DFT results

With GGA-PBE, we obtain for AlCdInO$_4$ in No. 74 (remark: doubtful) a hole mass (harmonic mean over directions) of 1.442 m_e.

Calculations on Tl6SiGeF14 in Cmmm (at 1.5 GPa) with GGA-PBEsol (remark: doubtful) yield a hole mass (harmonic mean over directions) of 1.108 m_e.

Calculations on Na2Be3S4 in P-6m2 (+2.4% biaxial strain in the (0001) plane) with PBE+D3 (remark: doubtful) yield a hole mass (harmonic mean over directions) of 0.808 m_e.

With GGA-PBEsol, we obtain for BaSrTi2O6 in Fm-3m (-1.5% uniaxial strain along [111]) a hole mass (harmonic mean over directions) of 1.130 m_e, an energy relative to the unstrained cell of 2.736 meV/atom and a uniaxial stress, positive in tension of -4.558 GPa.

Calculations on TiO$_2$ (titanium dioxide) in No. 154 ((11$\bar{2}$0) biaxial strain, ε = +2.4%) with GFN1-xTB (tight binding) yield a hole mass (harmonic mean over directions) of 2.765 m_e, an energy relative to the unstrained cell of 5.085 meV/atom and a mean in-plane stress, positive in tension of 2.018 GPa. When unstrained TiO2 (anatase, I41/amd) is measured, the hole mass is 0.8 m_e (298 K).

Calculations on a sheet of TiBr2 (-1.2% uniaxial strain along a shortest lattice vector) with r2SCAN+rVV10 yield a hole mass (harmonic mean over directions) of 1.992 m_e, an energy relative to the unstrained cell of 1.303 meV/atom and a uniaxial stress, positive in tension of -0.946 N/m.

Calculations on BaCl$_4$Ge in No. 129 with rev-vdW-DF2 (remark: doubtful) yield a hole mass (harmonic mean over directions) of 6.845 m_e.

With GGA-PBEsol, we obtain for a two-dimensional (2D) nanosheet of Hf$_2$Pt$_2$S$_5$Se$_3$ (both in-plane lattice constants changed by +1.5%) a hole mass (harmonic mean over directions) of 0.973 m_e, an energy relative to the unstrained cell of 3.800 meV/atom and a mean in-plane stress, positive in tension of 1.155 N/m.

Calculations on SnHf3O8 in Cmmm with GGA-PBE yield a hole mass (harmonic mean over directions) of 1.880 m_e.

Calculations on a two-dimensional (2D) nanosheet of GaInTe$_2$ with rSCAN (remark: doubtful) yield a hole mass (harmonic mean over directions) of 0.261 m_e.

Calculations on Fe$_2$TiO$_5$ (ferric titanate) in No. 36 (ε = +3% along [100], all other strain components zero) with GGA-PBE yield a hole mass (harmonic mean over directions) of 1.507 m_e, a largest spin moment on one atom of 3.887 μB and a uniaxial stress, positive in tension of 6.928 GPa.

Calculations on C$_2$HfSi in No. 156 with GGA-PBEsol yield a hole mass (harmonic mean over directions) of 0.931 m_e.

Calculations on HfZr3O8 in I-42m (-1.5% biaxial strain in the (110) plane) with r²SCAN (remark: doubtful) yield a hole mass (harmonic mean over directions) of 1.531 m_e.

Calculations on Cu2AlGaO4 in P-3m1 (-1% biaxial strain in the (0001) plane) with TPSS (remark: doubtful) yield a hole mass (harmonic mean over directions) of 3.416 m_e.

With GGA-PBEsol, we obtain for Al$_3$GaN$_4$ in No. 215 (under +5.4% shear between [001] and [110]) a hole mass (harmonic mean over directions) of 0.663 m_e, an energy relative to the unstrained cell of 16.69 meV/atom and a shear stress of 9.253 GPa.

Calculations on Fe$_2$HfO$_6$Sr in No. 146 with r²SCAN (remark: doubtful) yield a hole mass (harmonic mean over directions) of 2.776 m_e.

Calculations on α-quartz silica in No. 154 with GGA-PBE (remark: doubtful) yield a hole mass (harmonic mean over directions) of 3.667 m_e.

Calculations on BrMgNZn in No. 160 (under an applied pressure of 1.5 GPa) with r2SCAN+rVV10 yield a hole mass (harmonic mean over directions) of 0.678 m_e.

With GGA-PBE, we obtain for Ca$_2$F$_2$O in No. 65 (using the Sr$_2$OF$_2$ cell parameters) (remark: doubtful) a hole mass (harmonic mean over directions) of 3.314 m_e.

Calculations on Ba$_5$P$_4$ in No. 62 (ε = +1.6% along [001], all other strain components zero) with GGA-PBEsol yield a hole mass (harmonic mean over directions) of 0.679 m_e, an energy relative to the unstrained cell of 1.675 meV/atom and a uniaxial stress, positive in tension of 1.057 GPa.

Calculations on Ce2HfO6 in P-3m1 with GGA-PBE yield a hole mass (harmonic mean over directions) of 1.769 m_e.

With vdW-DF-cx, we obtain for ScKH2F2 in R3m (remark: doubtful) a hole mass (harmonic mean over directions) of 3.528 m_e.

Calculations on γ-copper(I) iodide in No. 216 ((111) biaxial strain, ε = -0.75%) with GFN1-xTB (tight binding) yield a hole mass (harmonic mean over directions) of 0.805 m_e, an energy relative to the unstrained cell of 0.944 meV/atom and a mean in-plane stress, positive in tension of -0.672 GPa. When unstrained CuI (F-43m) is measured, the hole mass is 1.4 m_e (from emission band temperature shift, exciton-electron collision emission).

Calculations on NaCuS in P4/nmm (+1% biaxial strain in the (001) plane) with WC yield a hole mass (harmonic mean over directions) of 0.273 m_e.